Computed values

| formula | symmetry | case | method | result |
|---|---|---|---|---|
| Mn6Fe3Co2Ni | Cm, monoclinic | ordering with Cm symmetry, 33% of pairs unlike | HSEsol | calculated E_g 0.00 eV |
| Na2Li2SrP2 | R-3m | - | MACE-MPA-0 (machine-learned potential) | B_0 42 GPa |
| Sr2Sc2O5 | P4/mmm, tetragonal | -3% uniaxial strain parallel to [100] | DFT-PBEsol | strain energy 0.511 meV atom⁻¹; longitudinal stress in uniaxial tension (+) or compression (−) -0.480 GPa |
| BaMgZnGa2 | F222, orthorhombic | - | vdW-DF2 | electronic density of states near the Fermi level (within about 0.4 eV) 0.478 states/eV per atom |
| Co4NiPt4Cu | Cm | at 4.5 GPa | HSE12s | net magnetization 1.08 μ_B/atom |
| TiAu4 | Pnma, orthorhombic | - | DFT-HSE06 | calculated E_g 0.00 eV |
| C8O4Te2 | Pnnm | +3% biaxial strain in the (001) plane | HSE06+D3 | calculated smallest valence-to-conduction band gap at the same k-point 1.744 eV |
| InSiO3 | P-31m | -3% uniaxial strain along [1-100], other dimensions held | GW (G₀W₀@r²SCAN) | calculated E_g 4.46 eV |